## HfP2Sr [R3m, #160], Sb_P (6-fold site), 1 in 14
PET-OMat-S (machine-learned potential) results
substitution energy: 1.41 eV

## C3SiTiW [P3m1, #156], Ge_C (next to 1 Ti and 3 W), 1 in 12
optB86b-vdW results
remark: doubtful: it includes the strain energy of another functional's geometry
substitution energy: 1.42 eV

## ZrSiO4 [I41/amd], C substituting for O, 1 in 24
DFT-r2SCAN results
substitution energy: 8.76 eV

## Se3Ta [P21/m, #11], Y_Ta (site 2 of 2), 1 in 8
MACE-MPA-0 (machine-learned potential) results
remark: doubtful: it includes the strain energy of another functional's geometry
substitution energy: -1.43 eV